Calculated properties

NbMo5(131) surface [Cmmm, orthorhombic] by r2SCAN => specific surface energy 2.96 J/m²